formula & functional & impurity freeze-out temperature [K] \\
\hline
GaAs:Ge ([Ge] = 1×10¹³ cm⁻³, ε = +0.45%) & effective-mass theory with HSE06 parameters and dopant level, in ionisation statistics & 35.4 \\